Simulation summary

Compound  Symmetry  Method  Electron band mass [m₀]
C18H13NO4  P-1  r2SCAN+rVV10  8.10
Na3TlAs2  Ibam  r2SCAN+rVV10  0.23
monoclinic C3H7Br2NO2Pb  P21/c  r2SCAN+rVV10  0.39
orthorhombic ZnSbF7  Imma  DFT (r2SCAN)  0.74
monoclinic thallium bismuth sulfide (Tl3BiS3)  P21/m  r2SCAN+rVV10  0.38
rhombohedral barium cerium scandium sulfide (Ba3CeScS6)  R-3c  r2SCAN+rVV10  2.20
triclinic hafnium molybdenum oxide (Hf2MoO6)  P-1  r2SCAN+U  2.60
cubic potassium mercury neptunium oxide (K4HgNp3O12)  Im-3m  DFT (r2SCAN)  0.86
rhombohedral cesium lead zirconium oxide (Cs2PbZr3O8)  R3m  DFT (r2SCAN)  0.73
monoclinic AgBSe2  Cc  DFT (r2SCAN)  0.75
Cs2BeBr4  Pnma  r2SCAN+rVV10  0.36
orthorhombic potassium titanium chloride (K3Ti2Cl9)  Cmc21  r2SCAN+U+rVV10  6.60
orthorhombic KPbBrF2  Cmcm  DFT (r2SCAN)  1.00
orthorhombic cadmium beryllium telluride (CdBeTe2)  Pmc21  r2SCAN+rVV10  0.35
monoclinic H2TeCl6  C2/c  r2SCAN+rVV10  4.60
orthorhombic sodium lithium lead bromide (NaLiPbBr4)  Imma  r2SCAN+rVV10  0.62
orthorhombic cesium rubidium copper fluoride (CsRbCuF4)  Cmcm  DFT (r2SCAN)  7.00
monoclinic potassium sodium lead oxide (K3NaPb2O6)  C2/m  DFT (r2SCAN)  0.41
monoclinic silver magnesium gallium selenide (AgMgGaSe3)  Cm  r2SCAN+rVV10  0.16
hexagonal samarium nickel gallium sulfide (Sm3NiGaS7)  P63  DFT (r2SCAN)  5.20
monoclinic bismuth protactinium telluride (BiPaTe4)  P2/m  r2SCAN+rVV10  4.30
KCaI2Br  P21/m  r2SCAN+rVV10  0.77
RbInBiH  R3m  r2SCAN+rVV10  0.04
trigonal potassium protactinium uranium oxide (K3PaU2O9)  P-3m1  DFT (r2SCAN)  6.00
orthorhombic rubidium magnesium gold selenide (RbMgAuSe2)  Cmme  r2SCAN+rVV10  0.36
CuZrI6  C2  r2SCAN+rVV10  8.50
monoclinic yttrium magnesium uranium nitride (Y2Mg3UN6)  C2/m  DFT (r2SCAN)  5.90
cubic rubidium potassium iron fluoride (Rb2KFeF6)  Fm-3m  r2SCAN+U  44.00
monoclinic CaV3O(PO4)3  P21  r2SCAN+U  47.00
trigonal calcium plutonium titanium oxide (CaPuTiO6)  P-31c  DFT (r2SCAN)  17.00
CsPbLaO3  P21/m  r2SCAN+rVV10  0.67
tetragonal cesium indium bromide (Cs4InBr5)  I4  r2SCAN+rVV10  0.72